Computed values

HSE06 gives PbSSeSn [Pm] a theoretical smallest direct gap of 1.464 eV.
HSE06+D3(BJ) gives a two-dimensional structure of ordered Hf₀.₅Ti₀.₅VSe₄ [C2/m] (1L nanosheet) a net magnetic moment of 0.22 μB/atom.
LDA gives a Sr-on-Na substitution (SrNa) in KNa₂Cu₃P₂ (potassium sodium copper phosphide) [R3̄m] (1/8 substitution) (remark: doubtful: it includes the strain energy of another functional's geometry) a substitution energy of -0.71 eV.
HSE06 predicts that a neutral missing N atom (VN) (next to 2 Mo and 4 Ti) in Zr₂Ti₄MoN₇ (zirconium titanium molybdenum nitride) [P1̄] (42-atom cell, μ_i = μ_i(pure element)) (remark: doubtful: it includes the strain energy of another functional's geometry) has a formation energy of 0.68 eV.
r2SCAN+D3(BJ) predicts that neutral antisite Se on the S sublattice (SeS) (site 2 of 2) in ordered HfS₀.₅Se₁.₂₅Te₀.₂₅ [P3m1] (48-atom cell, μ_i = μ_i(pure element)) has a formation energy of 0.48 eV.
B1WC gives HgZnSSe [Cm] a theoretical widest gap near the Fermi level of 0.639 eV and a theoretical gap between filled and empty levels of 0.639 eV.
r2SCAN predicts that Sr₂CaPbS₄ (strontium calcium lead sulfide) [P2/m] has a formation energy of -2.02 eV/atom.
r2SCAN gives a Bi-on-Au substitution (BiAu) (6-fold site) in Ni₃Au₃Te₈ (nickel gold telluride) [R3̄m] (1/6 substitution) a density of states within about 0.4 eV of the Fermi level of 0.582 states/eV per atom.
r2SCAN predicts that neutral antisite Ca on the Sc sublattice (CaSc) in CaSc₂In₉ intermetallic [P4/mmm] (24-atom cell, μ_i = μ_i(pure element)) has a formation energy of 0.04 eV.
MACE-MPA-0 (machine-learned potential) predicts that neutral antisite In on the Ga sublattice (InGa) (site 1 of 2) in InGaAlAs₃ (indium gallium aluminum arsenide) [C2] (36-atom cell, μ_i = μ_i(pure element)) has a formation energy of 0.27 eV.
evGW0@PBEsol gives ordered ZnTe₀.₆Se₀.₄ [C2] a theoretical band gap of 2.35 eV.
r2SCAN+D3(BJ)-ATM predicts that a C-on-N substitution (CN) (next to 1 Si) in Ge₄HfN₈Si [R3m] (1/32 substitution) has a substitution energy of 3.31 eV.